DFT results

## Co2Ir3Al4 in Pmmm, spins parallel
r2SCAN results
remark: doubtful
atomic volume: 16.6 Å3/atom

## KScSeTe in R3m
r2SCAN results
ΔE_f: -1.67 eV/atom

## LaPdSn₂ in P4/nmm
r2SCAN results
ΔE_f: -0.71 eV/atom

## Fe₅PtPd₄ in Cmmm
EAM (force field) results
G_H: 56.17 GPa
VRH-averaged elastic modulus E: 152.3 GPa
ν_VRH: 0.356
aggregate compressional wave velocity V_P: 4.716 km s⁻¹
polycrystalline shear wave velocity: 2.229 km s⁻¹
elastic Debye temperature θ_D: 315.8 K

## C3I3As3 in R-3c, at 3 GPa
r²SCAN+rVV10 results
electron band mass: 0.57 m₀

## C₃₀H₁₆N₉ in P1̄
r2SCAN results
remark: doubtful: it includes the strain energy of another functional's geometry
ΔE_f: 0.14 eV/atom

## Ni2Al in Pnma, on the lattice of Pd2Al
SG4 results
density of states N(E) averaged over approximately E_F ± 0.4 eV: 0.875 states/eV per atom

## WSn₄C₅ in P3m1
HSE06 results
density of states N(E) averaged over approximately E_F ± 0.2 eV: 0.153 states/eV per atom

## LaCuPb in P6₃mc, -1.5% biaxial strain parallel to (101̄0)
HSE06 results
density of states N(E) averaged over approximately E_F ± 0.2 eV: 0.134 states/eV per atom
energy difference ΔE with respect to the unstrained lattice: 4.176 meV atom⁻¹
average of the two in-plane principal stresses (tension taken as positive): -1.771 GPa

## carbon tetrabromide in I4̄2m, at 3 gigapascals
rVV10 results
computed electronic band gap: 1.87 eV

## W₂MoSe₄Te₂ in P3m1, +1.5% biaxial strain in (0001), no Poisson relaxation
rev-vdW-DF2 results
energy difference ΔE with respect to the unstrained lattice: 5.871 meV atom⁻¹
average of the two in-plane principal stresses (tension taken as positive): 2.769 GPa

## La₂SnN₂Se₂ in I4/mmm
MGGAC results
electron band mass: 0.23 m₀

## C₁₄H₈S₂ in P2₁/c, at 8 gigapascals
rVV10 results
remark: doubtful: the cell isn't fully relaxed
atomic volume: 8.5 Å3/atom

## CdBe2HgTe4 in I-42m
TPSS results
direction-averaged hole mass m_h (harmonic mean): 0.220 m₀

## Ta7Co6 in R-3m, +2% uniaxial strain along [0001]
EAM (force field) results
energy difference ΔE with respect to the unstrained lattice: 3.375 meV atom⁻¹
stress along the uniaxial loading direction (positive for tension): 3.652 GPa

## Li₂HPSe₄ in P1
PBEsol results
direction-averaged hole mass m_h (harmonic mean): 1.173 m₀

## Y₃P₂ in R3̄m
MACE-MPA-0 (machine-learned potential) results
atomic volume: 26.1 Å3/atom

## La₂Ni₄GaAl₃ in P4̄m2
PET-OMat-S (machine-learned potential) results
elastic tensor component C11: 134.5 GPa
elastic tensor component C12: 51.76 GPa
elastic tensor component C13: 86.04 GPa
elastic tensor component C33: 113.2 GPa
elastic tensor component C44: -290.7 GPa

## Y4BSeS2 in P2/m
r2SCAN results
density: 4.872 g/cm3
mean NN distance: 2.703 Å

## ZrSiTe, sheet, +1% uniaxial strain along a shortest lattice vector
r2SCAN results
lowest Γ-point phonon frequency excluding acoustic modes (imaginary reported as negative): 64.38 1/cm

## CdAl₂Te₄ in P4̄2m
mBEEF results
ΔE_f: -0.57 eV/atom

## NbPd₂ in Immm, uniaxially strained by +2% along [100]
PBEsol+DMFT results
maximum dynamically screened moment of a d shell in the paramagnetic state: 0.123 μ_B
largest instantaneous d-electron local moment: 1.770 μ_B
mass enhancement m*/m: 1.126

## C₇H₆N₄S in P1̄
r²SCAN+D3(BJ) results
unit-cell parameter a: 3.818 Å
lattice constant b: 8.582 Å
unit-cell edge length c: 11.80 Å
density: 1.544 g/cm3
mean NN distance: 1.228 Å

## Mg4Co8Al3Si in Pm-3m, on the lattice of Mg4Rh8Al3Si
r²SCAN+rVV10 results
remark: doubtful
density of states N(E) averaged over approximately E_F ± 0.4 eV: 0.588 states/eV per atom